{"compound": "Al4PtSi2Tb2 (001) surface", "space_group": "I4/mmm", "method": "DFT (r2SCAN)", "surface energy [J/m²]": 1.26}